First-principles data

| compound | case | theory | remark | result |
|---|---|---|---|---|
| amorphous phase of In-Ga-Zn-O with 1:4:1 cation stoichiometry | In atom (bonded to 6 O at 2.11 to 2.55 Å), quenched sample no. 5, free of defects | DFT-r2SCAN | such values missed their lab check, which had only other elements; a learned potential made the glass | ¹¹⁵In quadrupolar coupling constant C_Q 162 MHz; quadrupolar asymmetry 0.47 |
| amorphous phase of In-Ga-Zn-O with 4:1:1 cation stoichiometry | In atom (bonded to 5 O; to 6 O without the defect; 2.31 Å from the defect) at an O vacancy (charge 0; the missing O was bonded to 3 In and 2 Zn; nearest metals In at 1.5 Å, In at 2.3 Å, In at 2.4 Å, Zn at 2.4 Å and Zn at 2.5 Å) | HSE06 on r²SCAN geometries | such values missed their lab check, which had only other elements; a learned potential made the glass; the sign means little, as η is near 1 | ¹¹⁵In quadrupolar coupling constant C_Q -163 MHz |
| amorphous indium-zinc oxide (1:1 In:Zn) | In atom (bonded to 5 O; 2.70 Å from the defect) at an O vacancy (charge +2; the missing O was bonded to 2 In and 2 Zn; nearest metals In at 2.2 Å, Zn at 2.3 Å, Zn at 2.5 Å, In at 2.7 Å and Zn at 2.9 Å) | DFT-r2SCAN | such values missed their lab check, which had only other elements; a learned potential made the glass; includes a lasting rearrangement of the glass | ¹¹⁵In quadrupolar coupling constant C_Q -156 MHz; quadrupolar asymmetry 0.13 |
| amorphous In-Ga oxide (In:Ga = 1:2) | In atom (bonded to 5 O; 3.33 Å from the defect) at an O vacancy (charge +2; the missing O was bonded to 3 Ga; nearest metals Ga at 1.9 Å, Ga at 2.1 Å, Ga at 2.4 Å, Ga at 3.1 Å and In at 3.3 Å) | HSE06 on r²SCAN geometries | such values missed their lab check, which had only other elements; a learned potential made the glass | ¹¹⁵In quadrupolar coupling constant C_Q 264 MHz |